Calculated properties

With r2SCAN+D4, we obtain for Ag (R-3m) a density of states within about 0.2 eV of the Fermi energy of 0.263 states/eV per atom and an average Fermi velocity of 14.01 10⁵ m/s. Calculations on the Ta2WSi6(0 0 1) surface (C222) (6.5 Å thin film) with r²SCAN yield a density of states within about 0.2 eV of the Fermi energy of 0.728 states/eV per atom. Calculations on the bcc Fe(0 0 1) surface (Im-3m) (4.3 Å thin film) with PBE yield a density of states within about 0.2 eV of the Fermi energy of 1.225 states/eV per atom, a degree of spin polarisation around E_F of -69.73 % and a largest local magnetic moment (spin contribution) of 2.927 Bohr magnetons. With PBEsol, we obtain for ordered Ta2Se0.5S0.5 (P4mm) a density of states within about 0.2 eV of the Fermi energy of 0.518 states/eV per atom. Calculations on the rock-salt ScN(1 1 0) surface (11.1 Å thin film) with RPBE yield a density of states within about 0.2 eV of the Fermi energy of 0.062 states/eV per atom. Calculations on the D019 Mg3Sn(0001) surface (5.2 Å thin film) with LDA (remark: doubtful) yield a density of states within about 0.2 eV of the Fermi energy of 0.556 states/eV per atom. With PBE, we obtain for the C11b NbSi2(0 0 1) surface (12.3 Å thin film) a density of states within about 0.2 eV of the Fermi energy of 0.359 states/eV per atom. With r2SCAN+rVV10, we obtain for AgAl5 (C2/m) a density of states within about 0.2 eV of the Fermi energy of 0.337 states/eV per atom. Calculations on an isolated sheet of TaSe2 (P63/mmc) (4-layer) with LDA yield a density of states within about 0.2 eV of the Fermi energy of 0.821 states/eV per atom. Calculations on Ag2CuSn (Pm) with r²SCAN yield a density of states within about 0.2 eV of the Fermi energy of 0.257 states/eV per atom. Calculations on the Ru2CuAl6(1 0 0) surface (C2/m) (16.7 Å thin film) with PBEsol yield a density of states within about 0.2 eV of the Fermi energy of 0.324 states/eV per atom. Calculations on rock-salt YS (Fm-3m) with LDA (VWN) yield a density of states within about 0.2 eV of the Fermi energy of 0.465 states/eV per atom and an average Fermi velocity of 8.608 10⁵ m/s. With PBEsol, we obtain for the (11-20) surface of WN (P63mc) (8.7 Å film) a density of states within about 0.2 eV of the Fermi energy of 0.574 states/eV per atom. With PBEsol, we obtain for CoFe (Pm-3m) (remark: doubtful) a density of states within about 0.2 eV of the Fermi energy of 0.753 states/eV per atom and an average Fermi velocity of 3.319 10⁵ m/s. Calculations on PdNiGeSi (Pmm2) with PBEsol yield a density of states within about 0.2 eV of the Fermi energy of 0.297 states/eV per atom, an average Fermi velocity of 6.207 10⁵ m/s, a Hill shear modulus of 49.34 GPa, an E_Hill of 134.4 GPa, a Voigt-Reuss-Hill Poisson ratio ν_VRH of 0.362 and an aggregate compressional wave velocity V_P of 5.271 km s⁻¹. Calculations on WGeSi (Cm) with r²SCAN yield a density of states within about 0.2 eV of the Fermi energy of 0.106 states/eV per atom.